First-principles data

With DFT-LDA, we obtain for Sc2AgZn (Pmma) a calculated electronic band gap of 0.00 eV.
With HSEsol+SOC, we obtain for a film, in (100) orientation, of In₃Ru (t ≈ 7 Å, outermost In atoms replaced with Pb) a calculated electronic band gap of 0.00 eV.
Calculations on the (001) surface of IrCo2 (C2/m) (17.5 Å film) with PBEsol+DMFT yield a maximum long-time d-shell magnetic moment in the paramagnetic phase of 0.922 Bohr magnetons, a maximum instantaneous local moment of a d shell of 1.687 Bohr magnetons and a QP mass enhancement of 2.027.
Calculations on I substituting for Se in Cu3AsSe4 (I-42m) (1 in 16) with DFT (PBEsol) yield a density of electronic states g(E) within roughly 0.4 eV on either side of the Fermi level of 0.436 states/eV per atom.
Calculations on tetragonal Hf₄PdPt (P4/mmm) with DFT (PBEsol) yield a density of electronic states g(E) within roughly 0.4 eV on either side of the Fermi level of 0.592 states/eV per atom, a GH of 68.04 GPa, a VRH Young's modulus of 178.2 GPa, a C11 of 254.9 GPa, a C12 of 108.3 GPa and a C13 of 126.8 GPa.
With DFT-LDA, we obtain for N-site O (O_{N}) in trigonal NTi₂ (P3̄m1) (1 in every 9 substituted) (remark: doubtful: it includes the strain energy of another functional's geometry) a substitutional energy of -1.49 eV.
With BLYP, we obtain for the orthorhombic CuLaZr(001) surface (Cmcm) (t_film = 7.4 Å) a density of electronic states g(E) within roughly 0.2 eV on either side of the Fermi level of 1.404 states/eV per atom.
Calculations on a neutral Al self-interstitial (Alᵢ) in tetragonal AlMg₃Sr₄ (P4/mmm) (32-atom simulation cell) with MS-B86bl yield a density of electronic states g(E) within roughly 0.4 eV on either side of the Fermi level of 0.723 states/eV per atom.
With optB88-vdW, we obtain for orthorhombic CaMg₂Rh (Cmcm) a density of electronic states g(E) within roughly 0.4 eV on either side of the Fermi level of 0.471 states/eV per atom.
Calculations on hexagonal PPdSr (P6̄m2) with hybrid DFT (HSE06) yield a calculated electronic band gap of 0.00 eV.
With DFT (r2SCAN), we obtain for monoclinic AgLa₈Sn₂ (C2/m) a density of electronic states g(E) within roughly 0.4 eV on either side of the Fermi level of 1.114 states/eV per atom.
With PBEsol+DMFT, we obtain for Ga substituting for V in VSnS2Se2 (P-3m1) (1 in 4) a maximum long-time d-shell magnetic moment in the paramagnetic phase of 0.602 Bohr magnetons and a maximum instantaneous local moment of a d shell of 1.897 Bohr magnetons.